First-principles data

Formula	Symmetry	Case	Theory	Remark	r_min(Ar–O), charge state q = +2 [Å]
Aurivillius-phase Ta₂Bi₂SrO₉	Cmc2₁, orthorhombic	Arᵢ	HSE06	the guest may have taken a host atom's site	2.72